First-principles data

Formula, Symmetry, System, Theory, Remark, Result, observed
tetragonal YOCl, P4/nmm, "neutral Li interstitial, 24-atom cell", DFT (PBEsol), -, net spin moment of the cell 0.910 μB; largest spin moment on one atom 0.097 μB, -
Cu2Cr3TaS8, R-3m, "Ni substituting for Cr, 1 in 6", BEEF-vdW, not the ground state, density of states within about 0.4 eV of the Fermi level 0.323 states/eV per atom; spin polarisation near the Fermi level 23.87 %; net spin moment of the cell 15.36 μB; largest spin moment on one atom 2.891 μB, -
NiSc3C4, #71, "(100) surface plane, 8.5-Å-thick slab", DFT (PBEsol), -, surface energy 2.3 J/m2, -
AgNCO, P21/m, -, HSE06+D3, -, calculated band gap 4.5 eV, -
gamma-CuTi-type AgTi, -, "(101) surface plane, 8.1-Å-thick slab", rMS-RPBEl, -, calculated band gap 0.0 eV, -
CoFe2, #187, "(11-20) surface plane, 3.6-Å-thick slab", DFT (r2SCAN), -, net moment 2.7 μB/atom, -
Tl4STe, #2, -, DFT (r2SCAN), -, volume 34 Å³/atom, -
GaAlSeS, P-3m1, -, DFT (r2SCAN), doubtful: it includes the strain energy of another functional's geometry, energy of formation -0.8 eV/atom, -
Y2CSe, #194, "Sb(Se) center, 1 out of 8", r²SCAN+rVV10, -, calculated gap between filled and empty levels 0.000 eV, -
Ni6Pt2LaCaB2, #191, "La(Pt)× center, 36-atom supercell", hybrid DFT (HSE06), -, density of states within about 0.4 eV of the Fermi level 0.292 states/eV per atom, -
SnAuAg, #216, "(110) surface plane, 9.0-Å-thick slab", rVV10, doubtful: it includes the strain energy of another functional's geometry, surface energy 0.8 J/m2, -
Zr3HfSi8, #8, -, DFT (r2SCAN), -, volume 17 Å³/atom, -
iron distannide (FeSn2), #69, "As(Fe) center, 1 out of 12", DFT (r2SCAN), -, lattice constant a 5.331 Å; lattice constant b 9.420 Å; lattice constant c 9.496 Å; mean distance from the doped site to its 10 nearest neighbours 2.914 Å; change in volume per atom 3.321 %, -
SnPd5, #65, "Sn(Pd)× center (site 1 of 3), Pd-rich environment, 36 atoms per supercell", DFT (r2SCAN), -, defect formation energy 1.9 eV, -
CaSnO3, R-3, "Nb substituting for Sn, 1 in 8", PBEsol+DMFT, -, largest lasting moment of a d shell in the paramagnet 0.854 μB; largest instantaneous moment of a d shell 1.469 μB, -
Al2BP2As, #156, "Si(As) center (next to 4 Al), 1 out of 8", DFT (PBEsol), "doubtful: the moment doesn't fit the electron count, so bands are partly filled on this k-mesh", net spin moment of the cell 0.556 μB; largest spin moment on one atom 0.089 μB, -
Fe2NbSr3O9, #164, "v(Fe)× center, 45-atom supercell", DFT (r2SCAN), doubtful, spin polarisation near the Fermi level 41.85 %, -
GaRh3Sc2, #164, "(10-10) surface plane, 11.4-Å-thick slab", DFT (r2SCAN), -, density of states within about 0.2 eV of the Fermi level 0.434 states/eV per atom, -
nickel(II) chloride (NiCl2), #186, -, MN15, -, calculated widest gap near the Fermi level 5.122 eV; calculated gap between filled and empty levels 5.122 eV; largest spin moment on one atom 1.571 μB, "NiCl2 (CdCl2 type, R-3m): ordered moment 2.11 μB (for Ni); NiCl2 (R-3m): band gap 4.7 eV"
Sn3ZrS7Se, #1, "Bi(S) center (site 3 of 7), 1 out of 14", rVV10, -, calculated gap between filled and empty levels 0.000 eV, -
Ga3Ru2La, #191, "Si(Ga) center, 1 out of 18", hybrid DFT (HSE06), -, density of states within about 0.4 eV of the Fermi level 0.540 states/eV per atom, -
Pt2AgCu4, R3m, "(11-20) surface, 4.0 Å film", BEEF-vdW, -, work function 4.9 eV, -
Y4Se3O2, C2/m, "Te substituting for Se (6-fold site), 1 in 9", DFT (PBEsol), -, density of states within about 0.4 eV of the Fermi level 0.332 states/eV per atom, -
Al3GaInAs5, #8, "(010) surface plane, 4.1-Å-thick slab", DFT (PBEsol), -, electron affinity 3.7 eV, -